DFT results

In the lab, Ga2Se3 (phase not stated) shows a thermal conductivity of 0.005 W/(cm K) (298 K, lattice part). In the lab, Ga2Se3 (sphalerite, F-43m) shows a thermal conductivity of 0.51 W/(m K) (300 K, lattice part). When beta-Ga₂Se₃ [Cc] is calculated with r2SCAN, the lattice thermal conductivity along a at 300 K by the Boltzmann equation in r2SCAN is 5.63 W/(m K), the lattice thermal conductivity along b at 300 K by the Boltzmann equation in r2SCAN is 4.42 W/(m K), the lattice thermal conductivity along c at 300 K by the Boltzmann equation in r2SCAN is 6.16 W/(m K), the free path beyond which half of the heat is carried at 300 K by the Boltzmann equation in r2SCAN is 80.7 nm, the mean lattice thermal conductivity with one isotope of each element at 300 K by the Boltzmann equation in r2SCAN is 5.37 W/(m K) and the share of the heat-carrying phonons' scattering that is by four-phonon collisions at 300 K by the Boltzmann equation in r2SCAN is 10.0 %.
We ran r2SCAN on CaTiTeO₆ [P312] and found that its net magnetic moment is 0.00 μB per atom.
We ran MPB, on r²SCAN with the gap of HSE06 on orthorhombic Al₂Mo₃O₁₂ and found that its shortest wavelength at which a waveguide's dispersion is anomalous is 726 nm.
We ran HSE06+D3 on BaPH [R3m] and found that its calculated band gap is 1.40 eV.
When the (100) surface of Nb5GaB2 [I4/mcm] is calculated with r2SCAN, the work function is 3.36 eV.
When RbLa₂Ti₂TaO₁₀ [P4mm] is calculated with r2SCAN, the net magnetic moment is 0.00 μB per atom.
We ran the Boltzmann equation for a metal (r²SCAN, scaled by Ziman's formula, with PBEsol's spin-orbit correction) on CuZn₃Te₄ [P4̄3m] and found that its phonon-limited resistivity at 77 K by Ziman's formula in r2SCAN, with any correction for spin-orbit coupling is 7.10 μΩ cm.
When InAsSe [Pm] (wavelength: 850, thickness: 600, diameter: 5, bias: 1.2, gap: HSE06, bands: hse06) is calculated with HSE06, with r²SCAN's spin-orbit correction, the calculated band gap in the photodiode is 1.46 eV.